Compound, System, Method, Remark, Result
α-cristobalite SiO2(101) with a single-silanol surface concentration of 4.9 × 10¹⁴ cm⁻², "reaction O-H* + SiH2(NMe2)2 → O-SiH2(NMe2)* + HNMe2 (first ligand exchange), 1.63 nm² cell", HSE06-D3(BJ)//r2SCAN+rVV10, -, computed band gap of the thin slab before the reaction step (surface states included) 7.75 eV; highest occupied orbital energy E_HOMO of the unreacted slab (vacuum level at zero) -9.20 eV; slab LUMO energy relative to vacuum before the reaction step -1.44 eV
F-terminated Si(110) (one F per surface Si atom), "etch step (*Si)SiF3 + H2O(g) → *SiH + SiF3(OH)(g) (H2O breaking the last Si-Si back bond; once the site has reacted with 2 F2), 1.25 nm² cell", HSE06-D3(BJ)//r2SCAN+rVV10, "its k-points omit Γ, so the gap may be too wide; may include the relief of strain in an etched pit", "computed post-step slab gap (thin slab, incl. surface states, free of gaseous products) 2.46 eV; slab HOMO energy vs. vacuum after reaction, with any gas-phase product removed -7.42 eV; vacuum-referenced energy of the slab's lowest unoccupied state after reaction and desorption of any volatile product -4.96 eV"
hydroxylated m-HfO2(001) surface with 7.6 nm⁻² of bridging OH, "reaction O-AlEt2* + H2O → O-AlEt(OH)* + C2H6 (co-reactant's ligand exchange; following O-H* + AlEt3 → O-AlEt2* + C2H6; the grafted Al is bonded to two O of the surface), 1.06 nm² cell", HSE06-D3(BJ)//r2SCAN+rVV10, -, "computed band gap of the thin slab before the reaction step (surface states included) 4.21 eV; highest occupied orbital energy E_HOMO of the unreacted slab (vacuum level at zero) -6.37 eV; slab LUMO energy relative to vacuum before the reaction step -2.17 eV; computed electronic gap of the thin slab model with its surface states in the TS structure 5.33 eV; computed gap between the highest occupied and lowest unoccupied levels of the reacted thin slab (surface states included, any gaseous product removed) 5.17 eV; slab HOMO energy vs. vacuum after reaction (any gas-phase product removed) -7.06 eV"
germanium (100) surface in the 2×1 reconstruction with one hydrogen atom at each end of every dimer, "etch step (*Ge)2Ge(OH)2 + HF(g) → (*Ge)GeF(OH)2 + *GeH (HF breaking the Ge-Ge back bond; once the site has reacted with 1 H2O), 1.28 nm² cell", r2SCAN+rVV10, "its k-points omit Γ, so the gap may be too wide", "computed initial thin-slab band gap including surface states 1.44 eV; computed thin-slab bandgap (transition state, surface states included) 1.39 eV; computed electronic gap of the thin slab model with surface-bound products, counting surface states 1.48 eV"
hydroxylated α-phase Al2O3(0001) at 15.3 bridging OH per nm², "reaction O-H* + (O)2SiH(NMe2)* → (O)3SiH* + HNMe2 (later ligand exchange; following O-H* + SiH(NMe2)3 → O-SiH(NMe2)2* + HNMe2 and then O-H* + O-SiH(NMe2)2* → (O)2SiH(NMe2)* + HNMe2; the grafted Si is bonded to two O of the surface), 1.37 nm² cell", HSE06-D3(BJ)//r2SCAN+rVV10, -, "computed band gap of the thin slab before the reaction step (surface states included) 5.40 eV; highest occupied orbital energy E_HOMO of the unreacted slab (vacuum level at zero) -6.05 eV; slab LUMO energy relative to vacuum before the reaction step -0.65 eV; computed electronic gap of the thin slab model with its surface states in the TS structure 5.01 eV; computed gap between the highest occupied and lowest unoccupied levels of the reacted thin slab (surface states included, any gaseous product removed) 6.10 eV; slab HOMO energy vs. vacuum after reaction (any gas-phase product removed) -6.74 eV"
amorphous InGaZnO4 with 6.9 OH per nm², "reaction O-H* + SnBr4 → O-SnBr3* + HBr (first ligand exchange), 1.16 nm² cell", HSE06-D3(BJ)//r2SCAN+rVV10, one patch of a glass that a learned potential made, computed band gap of the thin slab before the reaction step (surface states included) 3.01 eV; highest occupied orbital energy E_HOMO of the unreacted slab (vacuum level at zero) -6.69 eV; slab LUMO energy relative to vacuum before the reaction step -3.68 eV
clean AlN(10-10), "reaction CBr4(g) → CBr3* + Br* (dissociative adsorption; CBr3 goes to the Al atom and Br to the N atom) at two bonded surface atoms (bare Al and bare N), 1.23 nm² cell", r2SCAN+rVV10, "a much lower form of the product may exist; its k-points omit Γ, so the gap may be too wide", "computed gap between the highest occupied and lowest unoccupied levels of the reacted thin slab (surface states included, any gaseous product removed) 1.81 eV"
"β-Si3N4(0001) (NH2: 6.0 nm⁻², NH: 6.0 nm⁻²)", "etch step (*N)2(*NH)Si(CF3) + HF(g) → (*N)2(*NH)SiF + CHF3(g) (HF replacing CF3), 1.50 nm² cell", r2SCAN+rVV10, -, "computed initial thin-slab band gap including surface states 4.00 eV; computed thin-slab bandgap (transition state, surface states included) 2.63 eV; computed post-step slab gap (thin slab, incl. surface states, free of gaseous products) 3.86 eV"
GaN(10-10) with all outermost Ga and N atoms singly capped by F and H respectively, "etch step *GaF + *NH + HCl(g) → *GaF-Cl + *NH-H (HCl splitting its H-Cl bond over GaF and NH), 0.99 nm² cell", r2SCAN+rVV10, -, "computed initial thin-slab band gap including surface states 2.89 eV; computed thin-slab bandgap (transition state, surface states included) 2.90 eV; computed electronic gap of the thin slab model with surface-bound products, counting surface states 2.90 eV"
"amorphous Si2N2O with 1.7 × 10¹⁴ NH2/cm², 3.4 × 10¹⁴ OH/cm² and 3.4 × 10¹⁴ NH/cm²", "etch step (*N)(*O)2SiF + HF(g) + H2O(g) → (*N)(*O)SiF2 + *OH + H2O(g) (HF breaking the Si-O back bond, with H2O as the proton's relay), at the Si that starts bonded to F at 1.59, O at 1.62, O at 1.62 and N at 1.70 Å, whose 1.62 Å bond breaks, 1.18 nm² cell", HSE06-D3(BJ)//r2SCAN+rVV10, "one patch of a glass that a learned potential made; one site of one small amorphous model; the surface is metastable, as it has a lower form", "computed initial thin-slab band gap including surface states 5.28 eV; slab valence band maximum (VBM) including surface states, relative to vacuum, before reaction -6.67 eV; lowest unoccupied level of the slab relative to the vacuum level before reaction -1.39 eV"
fluorinated C-type (bixbyite) Y2O3(111) with 3.1 μ-F per nm², "etch step *YF + HF(g) → *YF-F + H (on 1 O), where F is shared with Y and Y (HF splitting its H-F bond), at a site with one Y that starts bonded to O at 2.21, O at 2.27, O at 2.30, O at 2.32, O at 2.34 and F at 2.40 Å, 1.94 nm² cell", r2SCAN+rVV10, -, "computed initial thin-slab band gap including surface states 4.25 eV; computed electronic gap of the thin slab model with surface-bound products, counting surface states 4.27 eV"
clean (10-10) face of ZnO in the wurtzite structure, "etch step NF3(g) → F (on 1 Zn) + F (on 2 Zn) + NF (on 1 O), with the surface's Zn-O formed, and Zn-O parted (NF3 breaking its N-F bond), 1.34 nm² cell", HSE06-D3(BJ)//r2SCAN+rVV10, -, "computed initial thin-slab band gap including surface states 2.51 eV; slab valence band maximum (VBM) including surface states, relative to vacuum, before reaction -6.72 eV; lowest unoccupied level of the slab relative to the vacuum level before reaction -4.21 eV; computed thin-slab bandgap (transition state, surface states included) 2.47 eV; computed electronic gap of the thin slab model with surface-bound products, counting surface states 2.55 eV"
hydroxylated m-ZrO2(-111) surface with 4.5 nm⁻² of bridging OH, "reaction O-H* + Zr(OtBu)4 → O-Zr(OtBu)3* + tBuOH (first ligand exchange), 1.33 nm² cell", r2SCAN+rVV10, -, "computed band gap of the thin slab before the reaction step (surface states included) 4.43 eV; computed electronic gap of the thin slab model with its surface states in the TS structure 4.28 eV; computed gap between the highest occupied and lowest unoccupied levels of the reacted thin slab (surface states included, any gaseous product removed) 4.32 eV"
Cl/Si0.5Ge0.5(100)-(2×1) at a coverage of one Cl on each dimer atom, "etch step H(g) → H (on the site's neighbour Si), with the surface's Ge-Si parted (the first reaction of H• near the Ge-Si back bond of (*Si)2(*SiCl)GeCl), near the site: one Si that starts bonded to Si at 2.34, Ge at 2.39, Ge at 2.40 and Ge at 2.40 Å, 1.22 nm² cell", HSE06-D3(BJ)//r2SCAN+rVV10, "its k-points omit Γ, so the gap may be too wide; one random arrangement of the alloy", "computed initial thin-slab band gap including surface states 1.89 eV; slab valence band maximum (VBM) including surface states, relative to vacuum, before reaction -6.59 eV; lowest unoccupied level of the slab relative to the vacuum level before reaction -4.70 eV; computed electronic gap of the thin slab model with surface-bound products, counting surface states 0.77 eV"